Calculated properties

When a defect pair of a substitutional arsenic dopant and a substitutional beryllium dopant (AsC–BeC) in C in Fd-3m, #227 (charge 0, spin 1/2, about C3v symmetry, nucleus: C with 4 C at 1.53 to 1.56 Å, 3.73 Å from the atom with the most spin, mean of 3 alike) is calculated with PBEsol on HSE06 geometries, the ¹³C Fermi contact term a is 10.6 MHz, the axial component b of the carbon-13 hyperfine tensor (A∥ = a + 2b) is 3.66 MHz and the site spin magnetisation (Voronoi-cell integration) is 0.029 electrons. We ran r²SCAN on HSE06 geometries on a defect pair of fluorine substituting for carbon and scandium substituting for silicon (FC–ScSi) in 4H-SiC (4H polytype, charge +1, spin 1/2, on the hexagonal site of C and the quasi-cubic site of Si, about Cs symmetry, nucleus: C with 4 Si at 1.85 to 1.91 Å and 1 Sc at 2.94 Å, 1.85 Å from the atom with the most spin) (remark: in a test radical the isotropic part was over 25% off the all-electron value) and found that its ¹³C Fermi contact term a is 35.1 MHz and its axial component b of the carbon-13 hyperfine tensor (A∥ = a + 2b) is 7.41 MHz.